Computed values

crystal & space group & case & theory & remark & result \\
\hline
Nb$_6$WAl & Pm-3, No. 200 & cadmium dopant on an aluminum site (CdAl), 1 in 4 & r²SCAN & - & substitutional energy 1.5 eV \\
Zr$_3$W$_2$ & Fmmm, No. 69 & - & PBEsol & doubtful: it relaxed to a cell whose proportions differ from the given one's by over 8% & density of states within about 0.4 eV of the Fermi energy 1.405 states/eV per atom \\
LiSnS$_2$ & R-3m, No. 166 & (10-10) surface, 5.4 Å film & HSE06 & doubtful & WF 4.9 eV \\
Pd$_3$AgAu$_4$In$_4$ & P3m1, No. 156 & - & PBEsol & - & density of states within about 0.4 eV of the Fermi energy 0.333 states/eV per atom \\
Sn$_3$S$_3$Se$_2$Te & P1, No. 1 & iodine dopant on a tellurium site (ITe), 1 in 4 & r²SCAN+D3(BJ) & - & theoretical maximum gap around the Fermi energy 0.426 eV; theoretical E$_{gap}$ (HOMO-LUMO) 0.000 eV \\
Ca$_3$HfZr$_2$N$_6$ & C2/m, No. 12 & (100) surface, 21.1 Å film & PBEsol & - & E$_{vac}$ − E$_{CBM}$ 3.0 eV \\
Ag$_3$Cu & P6$_3$/mmc, No. 194 & (0001) surface, 9.1 Å film & WC & - & theoretical electronic band gap 0.0 eV \\
Fe$_{12}$ZnInGe$_2$ & I4/mmm, No. 139 & - & PBEsol+DMFT & - & theoretical electronic band gap 0.0 eV \\
HfTi$_4$C$_2$N$_3$ & I4mm, No. 107 & - & r²SCAN & - & formation energy per atom -1.6 eV/atom \\
Zr$_2$PdSe$_6$ & C2/m, No. 12 & (001) surface, 10.1 Å film & r²SCAN & - & mean NN distance 2.525 Å; geometric slab thickness excluding atomic radii 9.238 Å; shortest interatomic contact 2.374 Å \\
LaRh$_3$Ga$_2$ & P6/mmm, No. 191 & - & GAM & - & density of states within about 0.4 eV of the Fermi energy 0.575 states/eV per atom \\
Mg$_2$ScSn$_3$ & Cmmm, No. 65 & - & BEEF-vdW & - & density of states within about 0.2 eV of the Fermi energy 0.482 states/eV per atom \\
Ti3Sn2N5 & C2/m & (100) surface, 15.0 Å film & LDA & - & WF 4.2 eV \\
In$_4$Ga$_2$Te$_3$Se$_3$ & Cm, No. 8 & - & HSE06+D3 & - & theoretical E$_g$^dir 0.971 eV \\
Zn$_6$Te$_5$Se & I222, No. 23 & - & PBEsol & - & lowest photon energy hν with α ≥ 10 μm⁻¹ 2.167 eV; optical reflectivity at a wavelength of 589 nm 41.90 %; refractive index at a wavelength of 589 nm 4.636; imaginary refractive index (589 nm) 0.392; refractive index at a wavelength of 193 nm 1.105; imaginary refractive index (193 nm) 2.313 \\
SrMg3La2 & P4/mmm & - & PBEsol & - & density of states within about 0.2 eV of the Fermi energy 0.887 states/eV per atom; shear modulus (VRH average) 18.57 GPa; isotropic Young's modulus in the Voigt–Reuss–Hill (VRH) scheme 46.15 GPa; second-order elastic constant C$_{11}$ 40.68 GPa; second-order elastic constant C$_{12}$ 25.84 GPa; second-order elastic constant C$_{13}$ 23.77 GPa \\